First-principles data

Ag at the [0001]-tilt Σ7 (213̄0) symmetric grain boundary in hcp Ru, 1.64 solutes per nm² of boundary / r2SCAN (remark: this method missed its lab check) / minimum segregation energy over all sites, relative to the most stable bulk Ru site (negative if bound): -1.53 eV